Computed values

PtMnSb (platinum manganese antimonide) in I-4m2, tetragonal by SevenNet-l3i5 (machine-learned potential) (remark: not the ground state; doubtful) => formation energy -0.40 eV/atom
TiAgAl2 intermetallic in P4/mmm, tetragonal, at 1.5 GPa by PBE => lattice constant a 4.101 Å, lattice constant c 3.815 Å, density 5.426 g/cm³, mean distance to the nearest neighbour 2.801 Å, shortest distance from Ti to its first shell of neighbours 2.801 Å, longest distance from Ti to its first shell of neighbours 2.900 Å
YPbPS in P4/mmm, tetragonal, -1.5% biaxial strain in the (001) plane by PW91 => energy relative to the unstrained cell 7.213 meV/atom, mean in-plane stress, positive in tension -3.159 GPa
Si7C in P3m1, trigonal, +1.6% uniaxial strain along [11-20], other dimensions held by r²SCAN => calculated band gap 0.00 eV